Mg₂WRe₂O₁₂ (C2/c) by r2SCAN, of the electrons alone, at long wavelengths => refractive index 1.586, birefringence 0.022
LuTeCl (Pmmn) by a calculation of effective masses (r2SCAN on HSE06+D3's structure, without spin-orbit coupling) => hole mass in the lightest direction 0.20 mₑ, hole mass in the heaviest direction 7.33 mₑ, holes' distance to the next band at their edge 0.95 eV, electrons' least distance to the next band, among the states near their edge 0.00 eV, holes' least distance to the next band, among the states near their edge 0.87 eV
RbKGe₂I₆ (P2₁) by HSE06 => calculated band gap 3.06 eV
NbSbHTe (R3m) by PBE => calculated band gap 0.00 eV